ordered In₀.₇₅Ga₀.₂₅P₀.₂₅As₀.₇₅ (space group R3m, No. 160), +3% uniaxial strain parallel to [112̄0] by GGA-PBEsol -> unit-cell edge length c 41.02 Å, ρ_calc 5.256 g/cm3, avg. NN distance rNN 2.545 Å, shortest As nearest-neighbour distance 2.453 Å, longest As bond length in the first coordination shell 2.626 Å, strain averaged over the two transverse directions -0.859 %
ordered In₀.₇₅Ga₀.₂₅Se (space group P3m1, No. 156), -2% biaxial strain parallel to (0001) by PBE+D3(BJ) -> electron effective mass m* 0.10 m_e
ordered Sn₀.₂₅Si₀.₇₅O₂ (space group C2/m, No. 12), -3% uniaxial strain parallel to [010] by GGA-PBEsol -> unit-cell parameter a 8.659 Å, unit-cell edge length b 5.511 Å, unit-cell edge length c 4.403 Å, ρ_calc 5.233 g/cm3, avg. NN distance rNN 1.784 Å, shortest Si nearest-neighbour distance 1.746 Å
PtMn₂ (space group Immm, No. 71), in the unit cell of PtNi₂ by GGA-PBEsol -> net spin moment 0.53 μB/atom
ordered NbAs₀.₅P₀.₅ (space group Cm, No. 8), -4.5% uniaxial strain parallel to [100] by revPBE -> mean density of states in a window of roughly ±0.4 eV centred on EF 0.264 states/eV per atom
Ba4AlFeNb2O12 (space group Amm2), +4.5% uniaxial strain along [010], other dimensions held by GGA-PBE -> maximum spin magnetic moment on a single atom 3.902 μ_B, elastic strain energy 19.18 meV atom⁻¹, applied uniaxial stress (σ > 0 for tension) 9.420 GPa
YSc₂InN₄ (space group I4̄m2, No. 119), -1% biaxial strain parallel to (001) by GGA-PBE (remark: doubtful) -> orientationally averaged electronic relative permittivity εr,∞ 10.56, directionally averaged long-wavelength refractive index 3.249
CuAl₃ (space group P4/mmm, No. 123) by WC (remark: doubtful) -> mean carrier speed at the Fermi energy 11.19 10⁵ m/s
ordered Sc₀.₅In₀.₅N (space group P4/mmm, No. 123) by HSEsol -> calculated smallest valence-to-conduction band gap at the same k-point 1.700 eV
W₃ReSe₂Te₆ (space group Pm, No. 6) by PET-MAD-S 1.6 (machine-learned potential) (remark: doubtful: it includes the strain energy of another functional's geometry) -> ΔHf -0.19 eV atom⁻¹
ordered W₀.₅Mo₀.₅N (space group P6₃/mmc, No. 194), +0.8% biaxial strain parallel to (0001) by PET-MAD-S 1.6 (machine-learned potential) -> cell volume per atom 10.1 Å³/atom
ordered Sc₀.₈Al₀.₂N (space group R3̄m, No. 166), +2.4% biaxial strain parallel to (0001) by GGA-PBEsol -> unit-cell parameter a 3.183 Å, unit-cell edge length c 37.52 Å, ρ_calc 4.190 g/cm3, avg. NN distance rNN 2.214 Å, shortest Sc nearest-neighbour distance 2.237 Å, longest Sc bond length in the first coordination shell 2.244 Å
ordered Sn₀.₂₅Si₀.₂₅Ge₀.₅ (space group P4̄m2, No. 115) by GGA-PBEsol (remark: without LO-TO splitting) -> highest optical phonon frequency at Γ 353 cm-1
WReS4, sheet by GGA-PBEsol -> mean density of states in a window of roughly ±0.2 eV centred on EF 0.532 states/eV per atom
InAl₂N₃ (space group Cm, No. 8) by GLLB-SC -> electron effective mass m* 0.24 m_e
ordered Sn₀.₅Ge₀.₅ (space group Pmma, No. 51) by GFN1-xTB (tight binding) -> cell volume per atom 28.3 Å³/atom